DFT results

compound & symmetry & system & method & remark & result \\
\hline
decomposition of surface-bound CCHCH2CHC to surface-bound CCHCHCHC and hydrogen adatom on Ir(111) & - & - & rev-vdW-DF2 & this method missed its lab check & forward activation barrier from the adsorbed reactant 1.09 eV \\
gaseous GeCl3(NMe2) & - & name: trichloro(dimethylamino)germane & ωB97M-V without VV10//ωB97X-D3(BJ) & - & electric dipole moment 2.54 D \\
cubic Sc2O3 & Ia-3 & interstitial C & G0W0 from r2SCAN + r2SCAN relaxation energies & a lower state may be missing; the host's gap may be too narrow; not converged with the cell's size; not checked against measurements & (2+/+) double donor level above the valence band 3.43 eV; (+/0) donor level above the valence band 3.98 eV \\
clean Ru(0001) surface & - & reaction Ru(tmm)(CO)3 → Ru(tmm)(CO)2* + CO* (Ru(tmm)(CO)3 = tricarbonyl(trimethylenemethane)ruthenium) at a full inhibitor layer of isopropanol (bound by iPrOH → C3H7O* + ½ H2; 3.8 per nm²), 1.57 nm² supercell, gas pressure 10 Pa & transition-state theory on r2SCAN+rVV10 & not checked against measurements; from a constrained structure, not a true saddle; the inhibitors move aside, over an unknown barrier; the rate leaves out the wait in a deeper state, so may be far too fast; the top may be a constrained point on the way into the layer; with estimated vibrations & base-10 logarithm of the per-site net rate in s⁻¹ at 150 °C, assuming no competing reactions -7.1; base-10 logarithm of the per-site net rate in s⁻¹ at 250 °C, assuming no competing reactions -5.9; base-10 logarithm of the per-site net rate in s⁻¹ at 350 °C, assuming no competing reactions -5.0 \\
Lu3Ir3Ga8 & Immm & axes a < b < c & DFT (r2SCAN) & - & lattice parameter a 4.125 Å; unit-cell edge length b 9.696 Å; lattice constant c 12.196 Å \\
gas-phase oxygen atom transfer reaction MoI4 + N2O → MoOI4 + N2 & - & - & r2SCAN-D4//ωB97X-D3(BJ) & the same calculation in ωB97M-V missed its lab check on transition metals' reaction enthalpies & ΔH_rxn at 298 K -235.9 kJ/mol \\
anatase titanium dioxide & I41/amd & oxygen–titanium divacancy (VO–VTi), charge -1, spin 1/2, about Cs symmetry, nucleus: O with 3 Ti at 1.93 to 2.00 Å, 2.66 Å from the atom with the most spin, mean of 2 alike & r2SCAN on HSE06 geometries & this charge is never the stable one; in a test radical the isotropic part was over 25% off the all-electron value & ¹⁷O Fermi contact term -13.4 MHz; axial component of the ¹⁷O hyperfine tensor, (A∥ − A_iso)/2 -8.81 MHz \\
α-quartz silica & P3221 & Hg incorporated on the Si sublattice (HgSi), net magnetization 0 μB (q = 0), 1 μB (q = -1), metastable geometry for q = 0 & DD-r2SCAN & a lower electronic state was found; such values missed their lab check & Franck–Condon shift d_FC in charge state 0, from the geometry of charge state -1 2.31 eV; Franck–Condon shift d_FC in charge state -1, from the geometry of charge state 0 1.91 eV \\
a-InGaZnO4 (cooling rate 270 K/ps) & - & O atom (bonded to 1 In and 3 Zn; 3.04 Å from the defect) at an O vacancy (charge 0; the missing O was bonded to 1 In, 2 Ga and 1 Zn; nearest metals In at 1.2 Å, Ga at 1.7 Å, Ga at 2.3 Å, Zn at 2.6 Å and In at 3.6 Å) & HSE06 on r2SCAN geometries & such values missed their lab check; a learned potential made the glass & ¹⁷O quadrupolar coupling constant C_Q -2.17 MHz \\
diamond cubic Si & Fd-3m & Ga on Si's site next to interstitial C, net spin 1 μB at charge 0 and 0 μB at charge -1, in a metastable form at charge 0 & DD-r2SCAN & such values missed their lab check & emission linewidth at 0 K for electron capture by the 0 charge state 0.13 eV; emission FWHM at 0 K for hole capture in charge state -1 0.13 eV \\
the gas-phase ion-pair formation e⁻ + TaHCl → TaH⁺ + Cl⁻ + e⁻ & - & - & CCSD(T)//ωB97X-D3(BJ) & not checked against measurements; a ground state's spin is unsure & thermochemical threshold E_th(0 K) 8.51 eV \\
the gas-phase dissociative ionization e⁻ + AlH3(PMe3) → AlH2(PMe3)⁺ + H + 2 e⁻ & - & - & ωB97M-V//ωB97X-D3(BJ) & not checked against measurements & thermochemical threshold E_th(0 K) 8.83 eV \\
diffusion of the W vacancy along the coincidence interface of tetragonal WSi2(110) with Ti-terminated TiN(111) & - & coincidence-site match of 4:9 surface cells, θ = 0.2°, TiN strain 1.2%, 0.4% & RPBE & the same calculation in r2SCAN missed its lab check; an idealized interface & segregation energy relative to the same defect in bulk WSi2 (negative = favourable) -1.57 eV \\
*MoF5 + *B → *MoF4 + *BF on Mo(110) & - & - & harmonic transition-state theory on rev-vdW-DF2 & this method missed its lab check on barriers; a lower path, on which other bonds change too, may exist & log10 of the forward rate constant in s⁻¹ at 200 °C, per site at unit coverages 1.1; log10 of the forward rate constant in s⁻¹ at 300 °C, per site at unit coverages 3.3; log10 of the forward rate constant in s⁻¹ at 400 °C, per site at unit coverages 4.8; log10 of the reverse rate constant in s⁻¹ at 300 °C, per site at unit coverages -6.0 \\
surface reaction SiClOH(a) → SiOH(a) + Cl(a) on the Si termination of hexagonal MoSi2(10-11) & - & - & optB88-vdW//rev-vdW-DF2 & the same calculation in rev-vdW-DF2 missed its lab check & forward activation barrier from the adsorbed reactant 0.41 eV \\
amorphous indium-gallium oxide (1:5 In:Ga) & - & Ga atom (neighbours O at 1.81, 1.85, 1.87 and 1.89 Å; nearest metal Ga at 3.10 Å; 4.29 Å from the defect) at an O vacancy (charge +1; the missing O was bonded to 4 Ga; nearest metals Ga at 1.9 Å, Ga at 2.1 Å, Ga at 2.4 Å, Ga at 2.4 Å and Ga at 3.2 Å) & HSE06 on r2SCAN geometries & a learned potential made the glass; this form is never the stable one in HSE06 & s-projected atomic spin population (PAW sphere) 0.005 electrons; p-electron spin moment of the atom within its PAW sphere 0.004 electrons; net spin of d character in the atom's projector augmented-wave sphere 0.001 electrons \\